DFT-HSE06 gives S on Se's site in 2H-WSe2 (P63/mmc) a sole stable charge state of 0.00 e.
HSE06 on r2SCAN geometries gives a Ga atom (bonded to 4 O at 1.83 to 1.91 Å) in InGaZnO$_{4}$ (amorphous) (defect-free, melt-quenched sample 2) (remark: such values missed their lab check; a learned potential made the glass) a C_Q (e²qQ/h) of ⁷¹Ga of 17.2 MHz.
r2SCAN+rVV10 predicts that the reaction MoCl5 → MoCl4* + Cl* at a full inhibitor layer of aniline (bound by aniline + OH* → C6H6N* + H2O; 4.2 per nm²) on amorphous HfO$_{2}$ surface bearing 6.7 OH groups per nm² (1.19 nm² periodic slab model) (remark: not checked against measurements; a surface atom is drawn up, over an unknown barrier; one patch of a glass that a learned potential made) has a ΔE, separated reactants → adsorbed products of -0.18 eV.
DFT-r2SCAN predicts that layered hexagonal phase of GaN with an indium cation fraction of 33.3%, constrained to stay flat (on a wurtzite-phase (0001) template at +3% epitaxial strain, single quasirandom Ga$_{32}$In$_{16}$N$_{48}$ supercell) (remark: not checked against measurements) has an energy difference from the wurtzite film, E − E$_{film}$(wurtzite) of 381.4 meV per formula unit.
ωB97M-V/SMD//B3LYP-D4 gives the aqueous cleavage of the Si-O bond of Si(OSiH3)F2-OSiH3 (a cluster model of SiO2) by F⁻ with NH4⁺ (3 further explicit waters, etchant at 1 mol/L, its parts already together, associative path) (remark: this method missed its lab check) an electronic part (gas phase) of the Gibbs activation barrier at 25 °C of 152.4 kJ mol⁻¹, an implicit-solvent correction to the activation free energy at 25 °C of -99.4 kJ mol⁻¹, a zero-point vibrational energy (ZPVE) contribution to the Gibbs energy of activation at 25 °C of -9.6 kJ mol⁻¹, a thermal enthalpy component of the free energy barrier at 25 °C of -6.7 kJ mol⁻¹ and an activation entropy term −TΔS‡ at 25 °C of 14.3 kJ mol⁻¹.
DFT-HSE06 predicts that the P$_\text{Si}$-P$_\text{Si}$ associate in beta-Si$_{3}$N$_{4}$ (charge -1, spin 1/2, about C1 symmetry, nucleus: P with 2 N at 1.73 to 1.76 Å, part of the defect and with the most spin) (remark: this charge is never the stable one; the isotropic part lacks core polarization) has an eigenvalue of A(³¹P) closest to zero of 51.8 MHz, a ³¹P hyperfine parameter A$_{yy}$ (principal value of intermediate magnitude) of 79.1 MHz and a strongest principal phosphorus-31 hyperfine coupling of 854 MHz.
transition-state theory with Eckart tunneling on PW6B95-D3(BJ)//ωB97X-D3(BJ) predicts that the homogeneous gas reaction in which Zn(CH$_{3}$)$_{2}$ and SiH$_{2}$Cl$_{2}$ swap ligands to yield Zn(CH$_{3}$)Cl and SiH$_{2}$ClCH$_{3}$ (remark: not checked against measurements) has a log10 k at 100 °C (high-pressure limit, k in cm³ molecule⁻¹ s⁻¹) of -26.9, a log10 k at 200 °C (high-pressure limit, k in cm³ molecule⁻¹ s⁻¹) of -24.2, a log10 k at 300 °C (high-pressure limit, k in cm³ molecule⁻¹ s⁻¹) of -22.4 and a log10 k at 400 °C (high-pressure limit, k in cm³ molecule⁻¹ s⁻¹) of -21.2.
r2SCAN + Landauer transport predicts that Ta at the Σ3 (111)[1-10] symmetric tilt grain boundary in bcc Mo (substituting for Mo, 1.45 solute atoms per nm²) (remark: this method missed its lab check on pure metals' clean boundaries; the solute hardly binds there; the solute's site lies off the boundary plane; may not be converged) has a solute contribution to the specific grain boundary resistance of 0.002 fΩ m², a specific resistance of 0.789 fΩ m², an electron reflection coefficient R (mean) of 48.8 % and a Landauer G/A of 0.6190 ×10¹⁵ S/m².
harmonic transition-state theory on RPBE//rev-vdW-DF2 predicts that RuCl2(CO)3* + O* -> RuCl2(CO)2* + CO2* on Ru (0001) (remark: the saddle is only one stage's, and another may be higher; DFT didn't follow the whole path; further bonds break past the saddle) has a log10 of the forward rate coefficient in s⁻¹ per surface site at 200 °C, for unit coverages of the reactants of -7.1, a log10 of the forward rate coefficient in s⁻¹ per surface site at 300 °C, for unit coverages of the reactants of -3.7, a log10 of the forward rate coefficient in s⁻¹ per surface site at 400 °C, for unit coverages of the reactants of -1.4 and a log10 of the backward rate constant in site⁻¹ s⁻¹ at 300 °C and unit coverages of 4.8.
r2SCAN+rVV10 gives Zr(NEtMe)4 adsorbed on TiN(111), with a full layer of NH in the places of the next N (coverage 0.68 per nm², intact) (remark: an idealized termination) a deformation energy of the surface of 0.03 eV, an adsorbate strain energy (distortion/interaction analysis) of 0.10 eV, an adsorbate-surface interaction energy E$_{int}$ at the adsorbed geometry of -1.09 eV and a nonlocal dispersion component of E$_{ads}$ of -0.81 eV.
rev-vdW-DF2 predicts that the transformation of surface-bound MoO$_{2}$(NH) into surface-bound MoO(OH)N on the Mo/N-terminated (001) facet of β-phase Mo$_{2}$N (remark: this method missed its lab check) has a transition-state energy relative to the adsorbed reactant of 1.75 eV.
DFT-HSE06 predicts that In-site Ti with added H close to the a-HfO$_{2}$/a-In$_{2}$O$_{3}$ interface (3.0 Å deep in a-In$_{2}$O$_{3}$, measured from interface 1) (remark: one site in one model) has a total spin magnetisation in charge state +2 of 0.00 Bohr magnetons.